formula	space group	theory	result
La2BiAs	P63/mmc	r²SCAN+rVV10	field gradient Vzz (La) -2.59 ×10²¹ V/m²; field gradient's asymmetry (La) 0.00; quadrupole coupling size (La) 12.9 MHz; highest NQR line (La) 2.77 MHz; field gradient Vzz (Bi) 0.52 ×10²¹ V/m²; field gradient's asymmetry (Bi) 0.00
Rb3Nb2AsSe11	Cc	r²SCAN+rVV10	electron density of states mass 2.9 m_e; effective density of conduction states at 300 K 1.2e+20 per cm³; distance to the next conduction band 0.00 eV; hole mass 5.6 m_e; hole density of states mass 8.1 m_e; effective density of valence states at 300 K 5.8e+20 per cm³
Ag2PtBr6	R-3	r²SCAN+rVV10	electrons per atom (filled shells, Ag 4d) 9.9; band centre from the valence band top (filled shells, Ag 4d) -1.98 eV; electrons per atom (filled shells, Pt 5d) 8.3; band centre from the valence band top (filled shells, Pt 5d) -3.93 eV; electrons per atom (filled shells, Br 4p) 5.3; band centre from the valence band top (filled shells, Br 4p) -2.52 eV
LaNbO3(TeO3)	P-1	r²SCAN	mean Bader charge (La) 2.26 e; mean Bader charge (Nb) 2.82 e; mean Bader charge (Te) 2.39 e; mean Bader charge (O) -1.25 e